First-principles data

With HSE06 hybrid DFT, we obtain for Si_Ga near the Si3N4/GaN polar-face interfaces (interface 1 (Si3N4 on Ga-polar GaN(0001)), 5.9 Å into the GaN) (remark: one site in one model; shallow levels aren't counted) an equilibrium defect charge state across the full band gap of GaN of 1 e.